When Ti₄C₃N [Pm3̄m] (at 300 K) is calculated with r2SCAN (remark: metallic, and in good metals electrons carry most of the heat; the lattice part leaves out scattering by electrons, so may be too high), the carrier thermal conductivity at room temperature according to the Wiedemann–Franz law is 48 W/(m K), the phonon thermal conductivity (κph) is 39 W/(m K), the phonon thermal conductivity of the isotopically pure crystal is 42 W/(m K), the lattice thermal conductivity κL for 100 nm grains is 21 W/(m K), the phonon thermal diffusivity Dph is 14 mm²/s, the constant-volume heat capacity is 2.89 MJ/(m³ K) and the anharmonic phonon linewidth as a percentage of phonon frequency (weighted by heat capacity) is 0.61.

We ran r2SCAN + spin-orbit coupling on CB electrons in TiHfMg₂N₄ [P2/m] (remark: The undoped crystal's own electrons and holes change the coefficient by 10 μV/K or more up to 10¹⁸ per cm³ at 900 K, and the second set's often at heavier doping and lower temperature too. Those values hang on the gap, and on giving electrons and holes the same relaxation time. r2SCAN usually makes a gap too narrow. HSE06 gives these bands a gap of 1.54 eV) and found that its maximum power factor divided by relaxation time at room temperature with a Seebeck coefficient magnitude of at least 100 μV/K is 9.4 ×10¹⁰ W/(m K² s).

We ran r2SCAN on WGd₂O₆ [P2/c] (at 300 K) and found that its median mean free path (MFP) of heat-conducting phonons is 42 nm, its median group velocity vg of the heat carriers is 2.6 km s⁻¹ and its median heat-carrier lifetime is 14 ps.

We ran r2SCAN on VTiCrSe₄ [Cm] and found that its √⟨u_a²⟩ of Cr at 298 K is 0.082 Å, its rms vibrational amplitude of Cr in the b direction at 298 K is 0.076 Å, its root mean square atomic displacement (Cr, ∥ c, 298 K) is 0.079 Å, its √⟨u_a²⟩ of Ti at 298 K is 0.081 Å, its rms vibrational amplitude of Ti in the b direction at 298 K is 0.101 Å and its root mean square atomic displacement (Ti, ∥ c, 298 K) is 0.083 Å.